{"formula": "KZnAs", "sg": "P6_3/mmc", "case": "elements: metals", "xc": "r²SCAN", "energy cost of the most favourable interchange of two atoms of different species [eV]": 2.71}